La2GeTaN5 (Cmc21)
functional: DFT (r2SCAN)
m_e* along a: 0.27 m_e
effective mass of electrons along the crystallographic c axis: 0.68 m_e
electron effective mass along [010]: 0.99 m_e